[r²SCAN] KCo4S4 in I4/m: largest atomic moment = 2.03 μB, magnetisation = 0.00 T, size of the spin polarisation at Fermi level = 0.0 %, lead of parallel spins over the best other order = -93 meV per magnetic atom